DFT results

formula & symmetry & method & result & experiment \\
\hline
LiI & I4/mmm & r2SCAN+D4 & density 4.03 g/cm3; ΔE vs. competing phases 28 meV/atom & LiI (Fm-3m): density = 4.06 g/cm³ (298 K) \\
Ba4PtP2 & I-42d & r2SCAN+rVV10 & density 5.94 g/cm3; ΔE vs. competing phases -7 meV/atom; atomisation energy per atom 4.31 eV atom⁻¹ & - \\
BaSrMg$_2$Zn$_2$P$_4$ & P2$_1$/m & r2SCAN+rVV10 & density 4.02 g/cm3; ΔE vs. competing phases 77 meV/atom; atomisation energy per atom 3.46 eV atom⁻¹ & - \\
Na$_3$AgGeTe$_4$ & P$\bar{4}$3n & r2SCAN+rVV10 & density 4.64 g/cm3; ΔE vs. competing phases 95 meV/atom; atomisation energy per atom 2.84 eV atom⁻¹ & - \\